Q: What does derived from the RPA on the spins' coupling (on r2SCAN+U's orbitals) give for PbMn2O6 in P-31m?
A: The energy gain of the best antiparallel spin arrangement over parallel alignment in the random phase approximation is 8.9 meV per magnetic atom.

Q: What does HSE06 give for PbTi2O6 in P-31m?
A: The K_HSE06 is 196 GPa, the modulus of rigidity from HSE06 is 90 GPa and the Young's modulus E from the HSE06 hybrid functional is 234 GPa.

Q: What does r2SCAN give for CaSnF6 in Fm-3m?
A: The elastic shear modulus is 25 GPa and the elastic modulus (E) is 66 GPa.

Task: estimate the r2SCAN result for Ca2GeO4 in P-3m1.
Answer: formation energy per atom -2.72 eV atom⁻¹